monoclinic Y2Ti3WO12 in P21/c was studied in DFT (r2SCAN), where its total (electronic + ionic) dielectric constant equals 53.8.